First-principles data

Q: What does r2SCAN on HSE06 geometries give for the N<sub>O</sub>-N<sub>O</sub> associate in HfZrO<sub>4</sub> (HZO) [Pc] (polar orthorhombic phase, Hf and Zr in alternate (001) planes, charge +3, spin 1/2, on the O site with 2 Hf and 1 Zr at a mean 2.11 Å and the O site with 2 Hf and 2 Zr at a mean 2.19 Å, about C1 symmetry, nucleus: O with 1 Hf at 2.01 Å and 2 Zr at 2.05 to 2.13 Å, 2.89 Å from the atom with the most spin) (remark: the sign means little, as η is near 1)?
A: The quadrupole coupling eQVzz/h of ¹⁷O is 0.95 MHz.